Crystal; Symmetry; Case; Functional; Remark; Result
Ge substituting for one Al atom at a depth of 4.1 Å in Al/Co-terminated CoAl(110); -; -; BEEF-vdW on rescaled rev-vdW-DF2 geometries; the same calculation in rev-vdW-DF2 missed its lab check on pure metals; Ge-for-Al substitution energy vs. solid germanium and aluminum 0.92 eV
fluorinated beta-Ga2O3(010), 11.6 F/nm²; -; ligand transfer F* + HCOOH → HCOO* + HF, which hands HCOO to a top Ga atom (originally bonded to 3 F and 2 O), lateral cell area of 1.37 nm²; r²SCAN+rVV10; "the saddle may be that of another motion; the surface is metastable, as it has a lower form"; "zero-point vibrational energy correction to the barrier from the adsorbed state -0.11 eV; ZPE correction to the transition-state energy (vs. separated reactants) -0.03 eV"
gaseous ZrC10H27N3Si in the saturated vapor over solid Zr2(C6H15NSi)2(NMe2)4 (C6H15NSi has SMILES CC(C)(C)[Si](C)(C)[N-2]); -; molecular crystal, space group P21/c, Z = 2 in the primitive cell; PBE0-D4//rev-vdW-DF2; "the same calculation in rev-vdW-DF2 missed its lab check on differences between like compounds; melting and decomposition are ignored; this method overstates metal-organics' vapor pressures, on average over tenfold; a very soft mode may overstate the entropy and pressure"; amount fraction at the temperature at which the equilibrium vapour pressure is 1 Torr 1.3e-29
gas-phase dissociation Hdmpd → CH3CCHC(CH2)CH3 + CH3; -; parent molecule: 2,4-dimethyl-1,3-pentadiene; ωB97M-V//ωB97X-D3(BJ); not checked against measurements; BDE(0 K) 4.10 eV
amorphous oxide with a metal composition of In:Ga:Zn = 5:1:6; -; "Zn atom (bonded to 3 O; to 4 O without the defect; 3.19 Å from the defect) at an O vacancy (charge +2; the missing O was bonded to 1 In, 1 Ga and 1 Zn; nearest metals Zn at 2.4 Å, Ga at 2.7 Å, In at 2.8 Å, Zn at 3.2 Å and Zn at 3.3 Å)"; r2SCAN meta-GGA; "not checked against measurements; a learned potential made the glass; without the cell's charged background, about 0.2 eV higher per unit of positive charge; with the core hole its sign may differ"; "ΔE_B(Zn 1s, initial state) with respect to the pristine-film Zn average 0.61 eV; change in the atom's initial-state Zn 1s binding energy on introducing the defect 0.18 eV"
(100)-oriented 180° domain boundary in polar orthorhombic Hf0.75Zr0.25O2, space group Pca2_1; -; with the tetragonal pattern reversed and the polar layers in register, cations ordered with one Zr in each 12-atom cell; r²SCAN+rVV10; -; "mean Hf bond length inside a domain 2.144 Å; mean Zr bond length inside a domain 2.159 Å; d_mean(Zr) at the domain wall 2.184 Å; d_mean(Hf) at the domain wall 2.151 Å; ⟨d(Hf)⟩, saddle point of wall motion 2.145 Å; ⟨d(Zr)⟩, saddle point of wall motion 2.159 Å"
alpha-AlF3; R-3c; interstitial O, with the pure elements as reservoirs; HSE06 hybrid DFT; "a lower state may be missing; the guest may have taken a host atom's site; not checked against measurements"; formation energy (charge -2, Fermi level at VBM) 16.07 eV
transition state in the aqueous cleavage of the In-N bond of InCl2(H2O)-NH2 (a cluster model of InN) by water; -; "3 further explicit waters, in pure water, hydrolysis; at this point: In-N breaks"; B3LYP-D4/C-PCM; -; "In–N(leaving group) distance 3.005 Å; imaginary frequency magnitude 151 1/cm"